First-principles data

- Al1 B4 Y1 (space group Cmmm): DFT-r2SCAN density 4.32 g/cm³, energy above competing phases 15 meV/atom, cohesive energy 5.95 eV/atom, states at Fermi level 0.12 per eV per atom